Task: estimate the r2SCAN+rVV10 result for hafnium titanium sulfide (HfTiS4) in P2/m.
Answer: layer height h from lowest to highest nucleus 2.88 Å, relaxation strain of the exfoliated layer 0.0 %, d_interlayer (bulk) 5.80 Å and closest interlayer contact distance 3.55 Å

Task: estimate the r²SCAN result for manganese dissolved at low concentration in zirconium silicon selenide in P4/nmm (remark: it replaces Zr; with a chemical potential of -2.5 eV for the replaced atom).
Answer: impurity solution energy relative to its pure element 0.44 eV

Task: estimate the r2SCAN+rVV10 with HSE06 band edges result for a Cr substitutional on In (Cr_In) in CdIn4As4Se in R3m (site 3a at 0 0 0.4, in the growth that favours it most).
Answer: defect formation energy ΔHD,q (q = +1, EF = EV) 1.18 eV, defect formation energy ΔHD,q (q = 0, EF = EV) 1.41 eV and defect formation energy ΔHD,q (q = -1, EF = EV) 2.27 eV

Task: estimate the HSE06 result for a (110) slab of Ag2InBS4 in I-4 (top layer AgBS2, then S, from the bulk band edges).
Answer: electron affinity 4.3 eV

Task: estimate the r²SCAN result for a (100) slab of manganese indium carbide (Mn3InC) in Pm-3m (top layer MnIn, then Mn2C and, on the other side, top layer Mn2C, then MnIn).
Answer: surface energy averaged over both terminations 1.39 J/m² and isotropic part of the mean tensile surface stress 1.5 N/m

Task: estimate the r2SCAN with HSE06 band edges result for a Ru substitutional on Ta (Ru_Ta) in tantalum(V) nitride in Cmcm (site 8f at 0 0.13 0.56).
Answer: trap level Et − Ev (2-/-) 1.57 eV, trap depth Ec − Et (2-/-) 0.66 eV, trap level Et − Ev (3-/2-) 2.16 eV and trap depth Ec − Et (3-/2-) 0.07 eV

Q: What does r2SCAN with HSE06 band edges give for O vacancy in Sr3Ga4O9 in P-1 (site 2i at 0.3 0.64 0.91, in the growth that favours it most) (remark: further charges may be stable)?
A: The energy of defect formation with the Fermi level at the gap centre is 0.20 eV.

Task: estimate the HSE06 result for a complex of a Si substitutional on La and a Si substitutional on La (Si_La–Si_La) in hexagonal lanthanum oxide (remark: the host may rearrange around Si_La–Si_La(-2)).
Answer: trap level Et − Ev (2-/0) 4.55 eV and trap depth Ec − Et (2-/0) 0.76 eV

Task: estimate the r2SCAN+rVV10 with HSE06 band edges result for Ge vacancy in La3CuGeSe7 in P63.
Answer: number of unpaired electrons in the +2 charge state 0.00, number of unpaired electrons in the +1 charge state 1, number of unpaired electrons in the 0 charge state 0.00, number of unpaired electrons in the -2 charge state 0.00 and number of unpaired electrons in the -4 charge state 0.00

Task: estimate the r²SCAN result for a (100) slab of ScV2Ga4 intermetallic in I4/mmm (top layer 2 Ga, then ScV2).
Answer: WF 4.6 eV

Task: estimate the r²SCAN result for aluminum dissolved at low concentration in CaZn2 intermetallic in P6_3/mmc (remark: it replaces Zn; with a chemical potential of -0.34 eV for the replaced atom).
Answer: impurity solution energy relative to its pure element -0.54 eV

Task: estimate the r²SCAN result for La on Al's site next to Si on Al's site in alpha-Al2O3 in R-3c (remark: some electrons of La_Al–Si_Al(-3) may be the host's own).
Answer: trap level Et − Ev (3-/-) 6.73 eV